DFT results

rhombohedral Ga3Al2PAs4 (space group R3m, no. 160) by DFT (PBEsol) -> ΔHf -0.4 eV per atom
orthorhombic K2AgP (space group Cmcm, no. 63) by DFT (PBE) -> ΔHf -0.4 eV per atom